DFT results

| Crystal | Symmetry | System | Method | Remark | Result | measured |
|---|---|---|---|---|---|---|
| Mg3CdZn2S6 | Cm | - | hybrid DFT (HSE06) | - | computed largest energy gap near the Fermi level 3.319 eV; computed HOMO-LUMO gap 3.319 eV | - |
| LiCl2 | P-1 | - | GW (G0W0@HSE06) | - | computed largest energy gap near the Fermi level 6.333 eV; computed HOMO-LUMO gap 6.333 eV | - |
| Ba2V3O9 | P21 | Nb substitutional on vanadium (site 3 of 3), on 1 of 6 sublattice sites | hybrid DFT (HSE06) | - | computed largest energy gap near the Fermi level 2.474 eV; computed HOMO-LUMO gap 2.474 eV; net spin magnetic moment per cell 2 μB; maximum local spin moment 1.601 μB | - |
| Li6Nb2PO6 | P1 | close dopant pair | HISS | doubtful | computed largest energy gap near the Fermi level 1.969 eV | - |
| AgCd2AlTe4 | I-42m | P substitutional on Te, on 1 of 16 sublattice sites | DFT (LDA) | - | computed largest energy gap near the Fermi level 0.789 eV; computed HOMO-LUMO gap 0.000 eV | - |
| KNaCd2Sb2 | P-3m1 | - | hybrid DFT (HSE06) | - | computed largest energy gap near the Fermi level 0.577 eV; computed HOMO-LUMO gap 0.577 eV | - |
| FeSi2 | Cmce | Rh substituting for Fe (site 2 of 2), 1 in 8 | r2SCAN+rVV10 | - | computed largest energy gap near the Fermi level 0.331 eV; computed HOMO-LUMO gap 0.026 eV | undoped FeSi2 (β, Cmce): band gap 0.85 eV (direct, approximate) |
| BaScAuS3 | P21/m | neutral vacant S site (next to 1 Au and 2 Sc), 48-atom host supercell | rev-vdW-DF2 | - | computed largest energy gap near the Fermi level 0.905 eV; computed HOMO-LUMO gap 0.905 eV | - |